{"compound": "gas-phase formation of SiH2(NH2)2 and HCl from SiH2ClNH2 and NH3 by protonolysis", "method": "transition-state theory with Eckart tunneling on PBE0-D3(BJ)//ωB97X-D3(BJ)", "remark": "the same calculation in ωB97M-V missed its lab check on rates", "log10 of the rate constant in cm³ molecule⁻¹ s⁻¹ (100 °C, high-pressure limit)": -18.3, "log10 of the rate constant in cm³ molecule⁻¹ s⁻¹ (200 °C, high-pressure limit)": -17.3, "log10 of the rate constant in cm³ molecule⁻¹ s⁻¹ (300 °C, high-pressure limit)": -16.6, "log10 of the rate constant in cm³ molecule⁻¹ s⁻¹ (400 °C, high-pressure limit)": -16.1}
{"compound": "ordered Hf0.5Zr0.5O2", "space_group": "Pc", "system": "(La_{Hf} + Y_{Zr}) complex, alloy with ordered site occupancies, energetically preferred defect structure taken separately for each charge", "method": "r2SCAN", "remark": "not checked against measurements", "relaxation volume (charge 0) [Å³]": 21.0, "slope of the formation energy with tensile biaxial strain in the (001) plane (charge 0) [meV/%]": -301, "slope of the formation energy with tensile strain under uniaxial stress along [100] (charge 0) [meV/%]": -97}
{"compound": "surface reaction Al(CH3)2Cl(ads) → Al(CH3)Cl(ads) + CH3(ads) on Al/Ni-terminated NiAl(110) with preadsorbed Ni at a coverage of 22.4 nm⁻²", "system": "surface cell area 0.94 nm²", "method": "r²SCAN+rVV10//rev-vdW-DF2", "remark": "the same calculation in rev-vdW-DF2 missed its lab check on clean surfaces' barriers; the surface itself rearranges; may include the slab's own magnetism; the program warned about an electronic state; the layer rearranges into a higher form than its reference, and a lower one may exist", "activation barrier from the adsorbed reactant [eV]": 0.11}
{"compound": "amorphous In2O3", "system": "In atom (bonded to 5 O; 2.71 Å from the defect) at interstitial H (charge +1; as a hydroxyl; nearest metals In at 2.6 Å, In at 2.7 Å, In at 2.7 Å, In at 2.9 Å and In at 2.9 Å)", "method": "LAK on r²SCAN geometries", "remark": "such values missed their lab check, which had only other elements; a learned potential made the glass", "quadrupole coupling C_Q of ¹¹⁵In [MHz]": 158}
{"compound": "solid FeCl2", "space_group": "C2/m", "system": "etch reaction FeCl2(s) + 2 CH4(g) → Fe(CH3)2(g) + 2 HCl(g)", "method": "RPBE//r²SCAN+rVV10", "remark": "only r2SCAN+rVV10 has a lab check's verdict", "overall reaction energy per atom removed [eV]": 4.75}
{"compound": "amorphous In-Ga-Zn oxide (In:Ga:Zn = 1:3:2)", "system": "14 non-hydroxyl O atoms (those within 4 Å of the defect) at interstitial H (charge -1; as a hydroxyl; nearest metals Ga at 2.5 Å, Zn at 2.5 Å, Zn at 2.6 Å, Ga at 2.7 Å and In at 2.9 Å)", "method": "r2SCAN", "remark": "not checked against measurements; a learned potential made the glass; metals trap two of the electrons, and in HSE06 such forms are almost never as stable as charge +1; includes a lasting rearrangement of the glass; without the cell's charged background, about 0.2 eV higher per unit of positive charge", "mean initial-state O 1s binding-energy shift (relative to the same atoms without the defect) [eV]": -0.07}
{"compound": "molybdenum disilicide (MoSi2)", "space_group": "I4/mmm", "system": "Mo_{i} center", "method": "r2SCAN", "remark": "not checked against measurements; its lowest form is Mo on Si's site plus Si interstitial; a lower path may exist", "migration volume (along c) [Å³]": 4.1, "Vineyard attempt frequency (along c) [THz]": 13, "magnitude of the saddle's imaginary frequency (along c) [THz]": 2.3}
{"compound": "WS2", "system": "recoiling S atom, 2H polytype, bonded to 3 W, 150-atom cell at 0 K, at r2SCAN+rVV10's lattice", "method": "r²SCAN molecular dynamics", "remark": "not checked against measurements", "mean threshold displacement energy (for any lasting damage, over 6 random directions) [eV]": 21.7, "mean threshold displacement energy (for a Frenkel pair, not necessarily of the struck atom, over 6 random directions) [eV]": 21.7}
{"compound": "bixbyite yttria", "system": "(F_{O} + Zr_{Y}) complex, charge +1, spin 1/2, on the Y site with 6 O at a mean 2.28 Å, about C1 symmetry, nucleus: O with 4 Y at 2.24 to 2.31 Å, 4.19 Å from the atom with the most spin", "method": "HSE06", "net p spin on the atom (in its PAW sphere) [electrons]": 0.012}
{"compound": "zircon-type hafnium orthosilicate", "system": "(P_{Si} + V_{O}) complex, charge state -3, C1 symmetry", "method": "PBEsol at r²SCAN's lattice", "bond length P-O (at the defect) [Å]": 1.708}
{"compound": "molybdenum mononitride (MoN)", "space_group": "Pnma", "system": "Be in solid solution, chemical-potential range limited by precipitation of the pure elements or by vacancies forming spontaneously, without other compounds as competing phases", "method": "PBEsol on r²SCAN geometries", "remark": "not checked against measurements; the perfect host can distort, which makes this less sure; this route is in doubt", "equilibrium activation energy of diffusion as an interstitial, from its most stable site (Mo-rich) [eV]": 4.63, "equilibrium activation energy of diffusion as an interstitial, from its most stable site (N-rich) [eV]": 5.70}
{"compound": "zirconium orthosilicate (ZrSiO4)", "space_group": "I41/amd", "system": "V_{Zr} center, net spin moment: 1 μB for charge -1, 0 μB for charge -2", "method": "DD-r²SCAN", "remark": "one charge is never the lowest (negative U); the carrier changes its orbital on the way; such barriers missed their lab check, and real ones can be far lower", "Marcus capture barrier (electron capture at charge -1) [eV]": 2.46, "Marcus capture barrier (hole capture at charge -2) [eV]": 0.08}